Q: What does r2SCAN+U give for CaU3Ti8O24 [P-1]?
A: The average QTAIM charge of Ca is 1.65 e, the average QTAIM charge of U is 2.85 e, the average QTAIM charge of Ti is 2.39 e and the average QTAIM charge of O is -1.22 e.

Q: What does r2SCAN give for Hg4As2O7 [Pnma]?
A: The average QTAIM charge of Hg is 0.65 e, the average QTAIM charge of As is 2.77 e and the average QTAIM charge of O is -1.16 e.

Task: estimate the r2SCAN result for In2MgAs2 [P6_3/mmc].
Answer: average QTAIM charge of Mg 1.64 e, average QTAIM charge of In 0.60 e and average QTAIM charge of As -1.42 e

Task: estimate the r2SCAN result for Ag4Ca2Sr [Immm].
Answer: average QTAIM charge of Sr 1.40 e, average QTAIM charge of Ca 1.35 e and average QTAIM charge of Ag -1.03 e

Task: estimate the r2SCAN+U result for Pb2ZnNpO6 [P21/c].
Answer: average QTAIM charge of Pb 1.42 e, average QTAIM charge of Zn 1.41 e, average QTAIM charge of Np 2.75 e and average QTAIM charge of O -1.16 e

Task: estimate the r2SCAN result for Mo2Ir3Zn [P4/mmm].
Answer: average QTAIM charge of Mo 0.94 e, average QTAIM charge of Ir -0.80 e and average QTAIM charge of Zn 0.50 e

Task: estimate the r2SCAN+U result for Y2ScVO6 [R3].
Answer: average QTAIM charge of Y 2.22 e, average QTAIM charge of Sc 2.07 e, average QTAIM charge of V 1.95 e and average QTAIM charge of O -1.41 e

Q: What does r2SCAN give for Sn2Co3 [Pnma]?
A: The average QTAIM charge of Co is -0.15 e and the average QTAIM charge of Sn is 0.23 e.

Q: What does r2SCAN+rVV10 give for Bi4Zr5 [I4/m]?
A: The average QTAIM charge of Zr is 1.00 e and the average QTAIM charge of Bi is -1.26 e.

Q: What does r2SCAN give for In3ZnPt4Ba2 [P-4m2]?
A: The average QTAIM charge of Ba is 1.33 e, the average QTAIM charge of Pt is -1.17 e, the average QTAIM charge of Zn is 0.33 e and the average QTAIM charge of In is 0.55 e.

Q: What does r2SCAN give for Zr2PtBe2 [P4/mbm]?
A: The average QTAIM charge of Zr is 1.42 e and the average QTAIM charge of Pt is -2.93 e.

Task: estimate the r2SCAN result for PtMg2Si2 [P4/mbm].
Answer: average QTAIM charge of Mg 1.62 e, average QTAIM charge of Pt -1.98 e and average QTAIM charge of Si -0.63 e

Task: estimate the r2SCAN result for RuMgBi2O6 [P2_1/c].
Answer: average QTAIM charge of Bi 1.94 e, average QTAIM charge of Mg 1.76 e, average QTAIM charge of Ru 1.80 e and average QTAIM charge of O -1.24 e

Task: estimate the r2SCAN+rVV10 result for PbAgRb2Br5 [Cmc2_1].
Answer: average QTAIM charge of Rb 0.84 e, average QTAIM charge of Ag 0.46 e, average QTAIM charge of Pb 1.19 e and average QTAIM charge of Br -0.67 e

Task: estimate the r2SCAN result for BaY4S6 [Cmcm].
Answer: average QTAIM charge of Ba 1.48 e, average QTAIM charge of Y 1.88 e and average QTAIM charge of S -1.50 e

Q: What does r2SCAN give for MgPd3As2 [C2/m]?
A: The average QTAIM charge of Mg is 1.64 e, the average QTAIM charge of Pd is -0.34 e and the average QTAIM charge of As is -0.31 e.

Q: What does r2SCAN give for InMg3 [I4/mmm]?
A: The average QTAIM charge of Mg is 1.10 e and the average QTAIM charge of In is -3.30 e.

Q: What does r2SCAN give for AlY2Ge2 [P4/mbm]?
A: The average QTAIM charge of Y is 1.52 e, the average QTAIM charge of Al is 0.48 e and the average QTAIM charge of Ge is -1.76 e.

Q: What does r2SCAN give for Ca2IrAu [P4/mmm]?
A: The average QTAIM charge of Ca is 1.33 e, the average QTAIM charge of Ir is -1.60 e and the average QTAIM charge of Au is -1.06 e.

Task: estimate the r2SCAN result for Cu2Pd6Cr [C2/m].
Answer: average QTAIM charge of Cr 1.02 e, average QTAIM charge of Pd -0.23 e and average QTAIM charge of Cu 0.19 e

Task: estimate the r2SCAN result for BaLiBO3 [P2_1/c].
Answer: average QTAIM charge of Li 0.89 e, average QTAIM charge of Ba 1.63 e, average QTAIM charge of B 2.38 e and average QTAIM charge of O -1.63 e

Q: What does r2SCAN give for Nb3Sr2Ba5O15 [I4]?
A: The average QTAIM charge of Ba is 1.59 e, the average QTAIM charge of Sr is 1.60 e, the average QTAIM charge of Nb is 2.79 e and the average QTAIM charge of O is -1.30 e.

Task: estimate the r2SCAN result for Pt3Pd2Ti [Cmmm].
Answer: average QTAIM charge of Ti 1.69 e, average QTAIM charge of Pd -0.11 e and average QTAIM charge of Pt -0.49 e

Task: estimate the r2SCAN+rVV10 result for TaK6As4 [P6_3mc].
Answer: average QTAIM charge of K 0.76 e, average QTAIM charge of Ta 1.40 e and average QTAIM charge of As -1.49 e